Calculated properties

* NH$_{2}$/NH-terminated a-Si$_{3}$N$_{4}$ (4.3 NH$_{2}$ nm⁻², 4.3 NH nm⁻²), etch step (*N)SiF3 + HF(g) + H2O(g) → *NH + H2O(g) + SiF4(g) (HF breaking the last Si-N back bond, with H2O as the proton's relay; once the site has reacted with 2 HF), at the Si that starts bonded to F at 1.58, F at 1.58, F at 1.58 and N at 1.67 Å, whose 1.67 Å bond breaks, 1.16 nm² cell: HSE06-D3(BJ)//r²SCAN+rVV10 (remark: not checked against measurements; a proton is already shared or passed in the adsorbed state; one patch of a glass that a learned potential made; one site of one small amorphous model; the surface is metastable, as it has a lower form) total binding energy of the two coadsorbed reactants relative to the free molecules and surface (negative if bound) -1.31 eV
* amorphous SiO$_{2}$ surface bearing 4.1 OH per square nanometer, etch step (*O)3SiF + HCl(g) + NH3(g) → (*O)2SiClF + *OH + NH3(g) (HCl breaking the Si-O back bond, with NH3 as the proton's relay), at the Si that starts bonded to F at 1.58, O at 1.60, O at 1.61 and O at 1.63 Å, whose 1.63 Å bond breaks, 1.45 nm² cell: HSE06-D3(BJ)//r²SCAN+rVV10 (remark: not checked against measurements; a proton is already shared or passed in the adsorbed state; one patch of a glass that a learned potential made; one site of one small amorphous model; the reference surface relaxed to a lower form; the surface is metastable, as it has a lower form) total binding energy of the two coadsorbed reactants relative to the free molecules and surface (negative if bound) -1.67 eV